{"compound": "bare Si0.5Ge0.5(100), with buckled dimers (p(2×2)) versus amorphous SiO2 with 4.1 OH per nm²", "system": "initial uptake of Si2H6 with no inhibitor, partial pressure of the precursor: 10 Pa", "method": "transition-state theory on rev-vdW-DF2//r2SCAN+rVV10 (no better than guessing on published processes)", "remark": "this method missed its lab check on sticking probabilities; first steps on ideal surfaces, not a film's selectivity; one patch of a glass that a learned potential made; the limits are for a further step that takes 1 s or no time; the slab has a lower form; this approach missed its lab check on selectivity", "lower bound on log10 of the ratio of the uptake rate on bare SiGe to that on SiO2 at 400 °C": 6.5, "lower bound on log10 of the ratio of the uptake rate on bare SiGe to that on SiO2 at 500 °C": 4.8, "lower bound on log10 of the ratio of the uptake rate on bare SiGe to that on SiO2 at 600 °C": 3.9, "log10 relative uptake rate on bare SiGe vs. SiO2 at 400 °C (upper limit)": 9.2, "log10 relative uptake rate on bare SiGe vs. SiO2 at 500 °C (upper limit)": 8.0, "log10 relative uptake rate on bare SiGe vs. SiO2 at 600 °C (upper limit)": 7.1}